First-principles data

HSE06+D3(BJ) run on SSe3Sn3Te2 (#156), P3m1 order with 25% unlike pairs finished: computed energy gap = 0.00 eV
r2SCAN run on WCoNi2Si5 (Imm2) finished: computed energy gap = 0.00 eV
LDA run on C6H12N2S4 (#2), at 2 GPa (remark: doubtful: the gap is so narrow that the bands may be crossed or inverted) finished: computed energy gap = 0.11 eV
LDA run on MnNi4Pd (#216), spins tetrahedral finished: computed energy gap = 0.00 eV